{"compound": "free-standing (111) slab of polar orthorhombic (Pca21) Hf0.5Zr0.5O2 with 5 cation layers", "system": "polar along c, Hf and Zr ordered in alternate layers, after adsorption of 1 H2O on each face of the 45 Å² cell", "method": "r2SCAN+rVV10", "remark": "not checked against measurements", "mean bond length of OH bound to 1 cation (at the polarization's negative face) [Å]": 2.02, "mean Bader charge of OH bound to 1 cation (at the polarization's negative face) [e]": -0.64, "mean bond length of OH bound to 2 cations (at the polarization's negative face) [Å]": 2.14, "mean Bader charge of OH bound to 2 cations (at the polarization's negative face) [e]": -0.68}